PBE run on K4BaAs2 [#115] finished: net magnetic moment μ = 0.00 μB/atom
r2SCAN run on LiV4O4F [#139] finished: net magnetic moment μ = 0.00 μB/atom